Calculated properties

Crystal  Space group  Functional  Result
Dy5Ge3B  P63/mcm  r2SCAN  shortest Dy–B bond length 2.58 Å; shortest Dy–Ge bond length 2.99 Å
NaAgIn$_{2}$S$_{4}$  I$\bar{4}$  r2SCAN+rVV10  shortest In–S bond length 2.46 Å; shortest Ag–S bond length 2.58 Å; shortest Na–S bond length 2.68 Å
Na(NH$_{3}$)$_{2}$NH$_{2}$  C222$_{1}$  r2SCAN+rVV10  shortest N–H bond length 1.02 Å; shortest Na–N bond length 2.43 Å
C$_{6}$H$_{12}$N$_{2}$O$_{2}$S  P$\bar{1}$  r2SCAN+rVV10  shortest H–O bond length 0.98 Å; shortest H–N bond length 1.02 Å; shortest C–H bond length 1.09 Å; shortest C–N bond length 1.34 Å; shortest C–O bond length 1.43 Å; shortest C–S bond length 1.70 Å
PbAu2Cl8  I422  r2SCAN+rVV10  shortest Au–Cl bond length 2.30 Å; shortest Pb–Cl bond length 3.00 Å
MgHfIr$_{4}$Zn$_{2}$  P4/mmm  r2SCAN  shortest Ir–Zn bond length 2.65 Å; shortest Mg–Ir bond length 2.65 Å; shortest Hf–Ir bond length 2.70 Å
Ti$_{5}$VC$_{3}$  C2/m  r2SCAN  shortest V–C bond length 2.05 Å; shortest Ti–C bond length 2.08 Å
RbIr$_{2}$F$_{11}$  Ibam  r2SCAN  shortest Ir–F bond length 1.85 Å; shortest Rb–F bond length 2.89 Å
ScZrPt6  P4/mmm  r2SCAN  shortest Pt–Pt distance 2.83 Å; shortest Sc–Pt bond length 2.83 Å; shortest Zr–Pt bond length 2.83 Å
Ba$_{3}$Pt$_{2}$ScO$_{9}$  P$\bar{3}$m1  r2SCAN  shortest Pt–O bond length 1.97 Å; shortest Sc–O bond length 2.09 Å; shortest Ba–O bond length 2.85 Å
Ca$_{2}$PtGe  Amm2  r2SCAN  shortest Pt–Ge bond length 2.46 Å; shortest Ca–Ge bond length 2.97 Å; shortest Ca–Pt bond length 2.99 Å
KBi(IO$_{3}$)$_{3}$(OH)  P$\bar{1}$  r2SCAN  shortest H–O bond length 0.96 Å; shortest I–O bond length 1.80 Å; shortest Bi–O bond length 2.16 Å; shortest K–O bond length 2.67 Å
CaHgCl$_{2}$  R$\bar{3}$m  r2SCAN+rVV10  shortest Ca–Cl bond length 2.72 Å; shortest Hg–Cl bond length 3.78 Å
Li$_{2}$CdP$_{4}$O$_{12}$  Pnma  r2SCAN  shortest P–O bond length 1.47 Å; shortest Li–O bond length 2.00 Å; shortest Cd–O bond length 2.19 Å
ordered In$_{0.2}$Ga$_{0.6}$Al$_{0.2}$  C2/m  r2SCAN  shortest Ga–Al bond length 2.60 Å; shortest Ga–Ga distance 2.68 Å; shortest In–Ga bond length 2.95 Å
Ba$_{2}$Zn$_{4}$GeSi$_{3}$  P$\bar{4}$m2  r2SCAN  shortest Zn–Si bond length 2.54 Å; shortest Zn–Ge bond length 2.62 Å; shortest Ba–Si bond length 3.38 Å